According to r2SCAN ΔSCF on r2SCAN+rVV10 geometries, a surface Hf atom (bonded to 7 O; 1.6 Å below the adsorbate-free surface's top heavy atom) beside intact adsorbed NMe3 on monoclinic HfO2(-111) hydroxylated to 2.3 bridged and 2.3 terminal OH groups/nm² (coverage = 0.76/nm2) (remark: its lab check passed, but had no case like this; less sure for a transition metal in a compound) has a Hf 4f7/2 core-level shift with respect to the substrate line of 0.30 eV, an initial-state Hf 4f7/2 chemical shift referenced to the substrate signal of 0.18 eV and a final-state (screening) contribution to the Hf 4f7/2 binding energy shift from the substrate line of 0.12 eV.
According to ωB97M-V/C-PCM//B3LYP-D4, F⁻-induced Si–N scission of Si(OSiH3)2(OH)-NHSiH3 (SiON cluster model) in water (microsolvated by 3 extra waters, 1 mol/L etchant, associative route) (remark: this method missed its lab check; ωB97M-V's Si-N barriers are far below those from measured etch rates) has a Gibbs free energy of activation ΔG‡ at 25 °C for the greatest climb from the reactants or any previously reached minimum of 61.3 kJ mol⁻¹ and a common logarithm of the transition-state theory (TST) rate per bond per second in 1 molar etchant at 25 °C of 2.1.
At the r2SCAN level, a Ga atom (bonded to 4 O; 3.51 Å from the defect) at an O vacancy holding two H (charge +2; as one H on metal and a hydroxyl; the missing O was bonded to 1 In, 1 Ga and 1 Zn; nearest metals Zn at 1.9 Å, In at 2.1 Å, Ga at 2.7 Å, Zn at 3.4 Å and Zn at 3.4 Å) in InGaZnO4 in a low-density amorphous state at 5.53 g/cm³ (remark: such values missed their lab check; a learned potential made the glass) shows a gallium-71 quadrupolar coupling C_Q of -28.4 MHz and an asymmetry parameter η of the electric field gradient tensor of 0.36.
According to r2SCAN+rVV10 on rescaled r2SCAN geometries, the bound vacancy–oxygen pair in cubic gold [Fm-3m, No. 225] (vacancies in thermal equilibrium, O2 partial pressure of 1 bar, neglecting compound formation) (remark: not checked against measurements) has a log10 of the oxygen solubility (atoms per host atom) at 100 °C of -20.4, a log10 of the oxygen solubility (atoms per host atom) at 400 °C of -12.8 and a log10 of the oxygen solubility (atoms per host atom) at 800 °C of -9.2.
At the RPBE//r2SCAN+rVV10 level, the reaction Si-H* + Hf(OMe)4 → Si-Hf(OMe)3* + MeOH (ligand exchange on a hydrogen-ended surface) on Si(100) (2×1) surface with two H per dimer, one on each dimer atom (periodic surface cell, 1.18 nm²) (remark: not checked against measurements) shows an activation energy from the adsorbed state of 1.08 eV, a ΔE‡ measured from the infinitely separated reactants of 1.64 eV, a ΔE‡_rev (adsorbed products) of 0.60 eV and an energetic span of the reaction path, desorption included (largest rise from any state to a later one) of 1.64 eV.
At the rev-vdW-DF2 level, the decomposition of surface-bound C2H6 to 2 surface-bound CH3 fragments on the Rh(111) facet (remark: not checked against measurements) shows an energy change of the surface reaction, each species adsorbed on its own of 0.23 eV.
According to r2SCAN on r2SCAN+rVV10 geometries, a free-standing (001) slab of polar orthorhombic (Pca21) ZrO2 with 3 cation layers (polarization along c, 1 OH⁻ adsorbed on the positive surface and 1 H⁺ on the negative surface per 27 Å² cell) (remark: not checked against measurements) has a surface energy per unit area (mean of both faces, relative to the crystal and free H2O at 0 K) of 1.22 J/m^2, a ΔE vs. bulk m-phase (P21/c) and free H2O at 0 K of 727.4 meV per cation and a bulk energy difference ΔE, parent phase minus monoclinic (P21/c) phase of 50.0 meV per cation.
At the HSE06 level, polar Pca2₁ ZrO2 containing Mn on 9.38% of cation sites together with compensating O-site vacancies on 4.69% of O sites (zero pressure, one Zr29Mn3O61 SQS) (remark: not checked against measurements; a more distorted form of the stress-free polar phase is lower) shows an isotropic aggregate bulk modulus, (K_V + K_R)/2 of 182 GPa and a shear modulus G (VRH) of 84 GPa.
According to r2SCAN, a Ga atom (bonded to 3 O and 1 H; to 4 O without the defect; 1.73 Å from the defect) at an O vacancy holding one H (charge +1; as H on metal; the missing O was bonded to 3 Ga; nearest metals Ga at 1.7 Å, Ga at 2.0 Å, Ga at 2.7 Å, Zn at 3.2 Å and Zn at 3.2 Å) in a-GaZnO (Ga:Zn = 1:1) (remark: not checked against measurements; a learned potential made the glass; without the cell's charged background, about 0.2 eV higher per unit of positive charge; with the core hole its sign may differ) has a Ga 1s XPS binding energy shift (initial-state approximation) referenced to the mean of all Ga sites in the defect-free film of 0.52 eV and an initial-state contribution to the Ga 1s binding energy shift, referenced to the same atom with no defect present of 0.48 eV.
At the HSE06 level, the H-H pair (H_{i}–H_{i}) in monoclinic hafnium zirconate [Pc, No. 7] (atomically ordered alloy, global-minimum geometry for each charge state q) (remark: not checked against measurements) shows an ε(0/2-) − E_v of 3.99 eV, a linear pressure coefficient of ε(0/-2) − E_VBM of 2 meV/GPa and a shift per unit pressure of the (0/-2) trap depth measured from the conduction band edge, E_C − E_T of 9 meV/GPa.
According to PBEsol, antipolar orthorhombic (Pbca) Hf0.5Zr0.5O2 doped with 6.25 cat.% Ge (lattice-matched to the polar phase's (111) plane under +1% biaxial strain, own minimum-energy orientation, cation disorder from a single Hf15Zr15Ge2O64 SQS) (remark: not checked against measurements) has an energy relative to the polar orthorhombic Pca2_1 film of 23.4 meV per formula unit.
At the r2SCAN+rVV10 level, a rearranged form of fluorinated rutile TiO2(110), with terminal F and bridging F, after replacing 5.2 O per nm² by 2 F each (1.15 nm^2 surface supercell) (remark: a rebuilt layer, which a real surface needn't reach; from a provisional projection; sensitive to the slab's thickness) shows a bond-averaged F-Ti ICOHP for added F atoms with Ti coordination number 2 of -3.23 eV and an ICOBI-derived mean bond order of F–Ti bonds formed by added F having 2 Ti in the first coordination shell of 0.39.